Simulation summary

Crystal	Space group	Method	Net moment [μB per atom]
NaIrS2 (sodium iridium sulfide)	R-3m, #166	r²SCAN	0.00
ScCo2Si2 (scandium cobalt silicide)	I4/mmm, #139	r²SCAN	0.00